{"formula": "hexagonal MgGa", "sg": "P-6m2, no. 187", "case": "(11-20) slab, d_slab = 7.9 Å", "xc": "vdW-DF2", "E_vac − EF [eV]": 3.55}
{"formula": "monoclinic Mg3Rh2Zn4", "sg": "C2/m, no. 12", "case": "(100) slab, d_slab = 12.5 Å", "xc": "HSE12s", "E_vac − EF [eV]": 3.73}
{"formula": "tetragonal Ti4Nb4Zn", "sg": "I4/mmm, no. 139", "case": "(100) slab, d_slab = 18.7 Å", "xc": "PBEsol", "E_vac − EF [eV]": 3.63}
{"formula": "cubic Co3Ni", "sg": "Pm-3m, no. 221", "case": "(111) slab, d_slab = 4.0 Å", "xc": "mBEEF", "E_vac − EF [eV]": 4.94}
{"formula": "orthorhombic SrMg5In2", "sg": "Immm, no. 71", "case": "(010) slab, d_slab = 8.7 Å", "xc": "r2SCAN", "E_vac − EF [eV]": 3.43}
{"formula": "rhombohedral VMo6", "sg": "R-3m, no. 166", "case": "(0001) slab, d_slab = 18.8 Å", "xc": "r²SCAN+SOC", "E_vac − EF [eV]": 4.00}
{"formula": "Sn3Se4", "case": "Bi substituting for Sn (Bi_{Sn}) (site 1 of 2) in a sheet, 1 out of 12", "xc": "SCAN+rVV10", "remark": "doubtful: the cells may differ in a second way, such as a distortion that only some of them made, so their differences needn't come from the stated change", "E_vac − EF [eV]": 5.27}
{"formula": "tetragonal Sc4Zn", "sg": "I4/mmm, no. 139", "case": "(101) slab, d_slab = 12.7 Å", "xc": "PBEsol", "E_vac − EF [eV]": 3.16}
{"formula": "BaZrP2", "sg": "R-3m", "case": "(11-20) surface, 9.8 Å film", "xc": "vdW-DF-cx", "E_vac − EF [eV]": 3.10}
{"formula": "cubic Al5Se8", "sg": "F-43m, no. 216", "case": "(001) slab, d_slab = 15.6 Å", "xc": "PBEsol", "E_vac − EF [eV]": 5.70}
{"formula": "Zr3O", "case": "(10-10)-oriented film, approximately 8 Å thick, with S on the outermost O sites", "xc": "r2SCAN", "E_vac − EF [eV]": 3.22}
{"formula": "orthorhombic TiNbMoCo", "sg": "Imm2, no. 44", "case": "(100) slab, d_slab = 6.4 Å", "xc": "r2SCAN", "E_vac − EF [eV]": 3.93}
{"formula": "MgTi2Mo", "case": "(110)-oriented film, film thickness ~9 Å, plane indexed on the ordered lattice", "xc": "PBEsol", "E_vac − EF [eV]": 4.32}
{"formula": "hexagonal Y3PdZn3Si2", "sg": "P-62m, no. 189", "case": "(10-10) slab, d_slab = 11.7 Å", "xc": "HSE06", "E_vac − EF [eV]": 2.98}
{"formula": "monoclinic Mg5Pt2", "sg": "C2/c, no. 15", "case": "(001) slab, d_slab = 3.7 Å", "xc": "r2SCAN", "E_vac − EF [eV]": 2.92}
{"formula": "orthorhombic LaIrAl", "sg": "Pnma, no. 62", "case": "(010) slab, d_slab = 8.5 Å", "xc": "PBEsol", "E_vac − EF [eV]": 3.16}